Calculated properties

Within TASK, interstitial H near the interface of Al2O3 on cation-terminated In0.5Ga0.5As(001) (0.1 Å into the amorphous Al2O3 from interface 1, the upper cation-terminated (001) face of In0.5Ga0.5As against Al2O3, bonded to 1 O at charge +1, bonded to 1 O at charge -1) (remark: one site in one model; shallow levels aren't counted) is found to have an equilibrium defect charge state across the full band gap of In0.5Ga0.5As of 1 e.
Within HISS, a near-interface V_As in a pseudomorphic In0.5Ga0.5As/InP(001) heterostructure (0.8 angstroms inside the In0.5Ga0.5As from interface 1) (remark: one site in one model; shallow levels aren't counted) is found to have an equilibrium defect charge state across the full band gap of In0.5Ga0.5As of 1 e.